DFT results

DFT (r2SCAN) predicts that Mn2PdPt5 (Pbam) has a magnetic moment of 1.16 μB/atom.

r2SCAN+U gives V<sub>3</sub>(PO<sub>4</sub>)<sub>4</sub> (P2<sub>1</sub>/c) a magnetic moment of 0.13 μB/atom.

r2SCAN+U gives LaCrO4 (P2_1/c) a magnetic moment of 0.17 μB/atom.

DFT (r2SCAN) gives the ytterbium rhenium nitride YbReN<sub>3</sub> (C2/c) a magnetic moment of 0.00 μB/atom.

r2SCAN+U predicts that MgVP<sub>2</sub>O<sub>7</sub> (P-1) has a magnetic moment of 0.00 μB/atom.

DFT (r2SCAN) gives Ti<sub>8</sub>Ni<sub>3</sub>Ag intermetallic (P4/mmm) a magnetic moment of 0.00 μB/atom.

DFT (r2SCAN) gives the calcium ruthenium nitride Ca<sub>3</sub>RuN<sub>3</sub> (P6<sub>3</sub>/m) a magnetic moment of 0.00 μB/atom.

DFT (r2SCAN) predicts that the thallium iridium fluoride TlIrF<sub>6</sub> (R-3m) has a magnetic moment of 0.00 μB/atom.

r2SCAN+rVV10 gives CsCuCl<sub>2</sub>F (Fmmm) a magnetic moment of 0.00 μB/atom.

DFT (r2SCAN) predicts that LaFeCuC (P4/nmm) has a magnetic moment of 0.00 μB/atom.

r2SCAN+rVV10 gives the cesium gallium titanium sulfide Cs<sub>2</sub>GaTiS<sub>4</sub> (Fddd) a magnetic moment of 0.00 μB/atom.

r2SCAN+U predicts that Cu<sub>2</sub>MnSbO<sub>4</sub> (P-3m1) has a magnetic moment of 0.50 μB/atom.